Si13Se2 (P-4m2) by r²SCAN+rVV10 → calculated band gap 0.36 eV